Calculated properties

Task: estimate the r2SCAN meta-GGA result for cubic Au2MoO4 in Fd-3m, #227.
Answer: CBM effective mass 1.17 mₑ

Task: estimate the TASK result for tetragonal Sr4Hf3O10 in I4/mmm, #139 (at 10 GPa).
Answer: CBM effective mass 0.50 mₑ